We ran PBEsol+SOC on CsCl-type cobalt monosilicide (Pm-3m) and found that its net spin moment is 0.24 Bohr magnetons per atom.

We ran HSE on Pd5Mn2Sb (I4/mmm) (remark: not the ground state) and found that its net spin moment is 1.18 Bohr magnetons per atom.

When alpha-O (C2/m) (-4.5% biaxial strain in the (100) plane) is calculated with r2SCAN0, the net spin moment is 1.00 Bohr magnetons per atom.

When NiMn2S4 (C2/m) is calculated with HSE (remark: not the ground state), the net spin moment is 1.01 Bohr magnetons per atom.